DFT results

SrCaSi (space group Pnma) / G0W0 from r2SCAN, before the exciton / calculated band gap by G0W0, before the exciton 1.00 eV
coesite (silica) / r2SCAN / density 2.90 g/cm³ / energy above competing phases 14 meV/atom / cohesive energy 6.46 eV/atom [observed: density 2270 kg/m³ (α tridymite), cohesive energy 6.3685 eV per atom (coesite, 0 K)]
Ba4Sn3O10 (space group I4/mmm), no spin / r2SCAN / volume 15 Å³/atom
Sc2SbS (space group Pnma) / r2SCAN+rVV10 / density 4.63 g/cm³ / energy above competing phases -5 meV/atom / cohesive energy 5.23 eV/atom / states at Fermi level 0.35 per eV per atom
MnGe2Se4 (space group C2/m, no. 12) / r2SCAN+U+rVV10 / formation energy -0.4 eV/atom
VTaTi4 (space group C2/m, no. 12), (21-1) slab / r2SCAN / work function 3.4 eV
AlZn2AgSe4 (space group I-42m, no. 121), (102) slab / r2SCAN / surface energy 0.4 J/m2
Mn3V3Si2 (space group R3m, no. 160) / r2SCAN / bulk modulus 208 GPa
La2Rh4In3 (space group Cmce), (021) surface / r2SCAN / surface energy 1.2 J/m2
Ir3BaGe2 (space group P6/mmm, no. 191) / r2SCAN, from the Fermi surface / mean plasma frequency 5.06 eV
ErSeBr (space group Pmmn, no. 59) / optB86b-vdW / formation energy -1.9 eV/atom
wolframite-type scandium tantalate (space group P2/c, no. 13) / an optimally tuned hybrid (PBE-based) / tuned share of exact exchange at short range 25.3 % / spread of the Wannier function that it's tuned on 1.07 Å²
RhAsO4 (space group I41md, no. 109) / r2SCAN / density 6.70 g/cm³ / energy above competing phases -7 meV/atom / cohesive energy 4.39 eV/atom
ScY4Si2B8 (space group P4/mbm, no. 127), (103) slab / r2SCAN / work function 3.5 eV
K10O3I4 (space group I4/mmm, no. 139) / r2SCAN / bulk modulus 19 GPa
Ti6Ge5 (space group Ibam), (001) surface / PBEsol / work function 3.6 eV
SnAu2Sc2 (space group P4/mbm, no. 127), (111) slab / r2SCAN / work function 3.8 eV
Hf6GaSb2 (space group P-62m) / r2SCAN / density 12.15 g/cm³ / energy above competing phases -29 meV/atom / cohesive energy 5.74 eV/atom / states at Fermi level 0.28 per eV per atom
Pt7Co3 (space group P4/mmm, no. 123) / r2SCAN+rVV10 / bulk modulus 258 GPa
Hf5MgN6 (space group C2/m, no. 12), (131) slab / the study of adsorption in HSE06 (starting from r2SCAN's structures) / adsorption energy of H by HSE06 -0.64 eV / adsorption energy of S by HSE06 -1.91 eV / adsorption energy of H less that of S by HSE06 1.27 eV
ScSe2S (space group Cmcm, no. 63) / optB86b-vdW / barrier to sliding 2.70 meV/Å² / barrier to sliding, at the harder gap if there are two 2.70 meV/Å²
Ca3Mg7Ag4 (space group C2/m) / r2SCAN / calculated band gap 0.0 eV
Ac2PbI2 (space group R-3m, no. 166) / r2SCAN+rVV10 / bulk modulus 20 GPa
CuZnAuSiSe2S2 (space group P21) / HSE06 / calculated band gap 2.3 eV
Sn2HgMgAs4 (space group I-4, no. 82), Zn_{As} defect / a hydrogen-like model (on r2SCAN+rVV10's band mass) (remark: a hydrogen-like estimate) / defect's donor level by DD-RSH-CAM, below the conduction-band bottom 0.00 eV / defect's deepest level by DD-RSH-CAM, from the nearer band edge 0.00 eV
Ir2Mn (space group Cmcm, no. 63) / r2SCAN / bulk modulus 262 GPa
W2NCl9 (space group P21/c) / G0W0 from r2SCAN (with r2SCAN's spin-orbit coupling added) / calculated least direct gap by G0W0 with spin-orbit coupling 2.93 eV / calculated excess of the least direct gap over the band gap by G0W0 with spin-orbit coupling 0.00 eV
UB12 (space group Fm-3m), (111) surface / r2SCAN / surface energy 3.2 J/m2
ZrCo3Ga2 (space group P-3m1), (10-14) surface / r2SCAN (remark: on (10−14), O next to Zr, H to Co and Zr) / barrier to splitting adsorbed H2O in r2SCAN 0.42 eV / energy of H2O's fragments side by side in r2SCAN -2.10 eV / transition-state energy for splitting H2O in r2SCAN -0.548 eV
heptachromium tricarbide (space group Pnma, no. 62) / PBEsol / density 7.31 g/cm³ / energy above competing phases -16 meV/atom / states at Fermi level 0.81 per eV per atom [observed: Cr7C3 (phase not stated): density 6.9 g/cm³]
Bi3Te4 (space group R-3m, no. 166) / r2SCAN+rVV10 / magnetic moment 0.0 μB/atom
In2Ti5C3 (space group R-3m, no. 166) / r2SCAN / elongation of the equilibrium shape 1 / flatness of the equilibrium shape 1.01 / share of the equilibrium shape on its main form of face 38.4 % / mean surface energy of the equilibrium shape 1.96 J/m² / formation energy of a 5 nm particle -0.623 eV per atom / sphericity of the equilibrium shape 0.91